First-principles data

CH3O adsorbed on Ru(10-15) precovered with 1.2 dmpd per nm², 1.69 nm² cell, dmpd: 2,4-dimethylpentadienyl / rev-vdW-DF2 / shortest O–Ru bond length between adsorbate and surface 2.05 angstrom / maximum C-H bond length within the adsorbate 1.11 angstrom / d(C–O) in the adsorbate 1.43 angstrom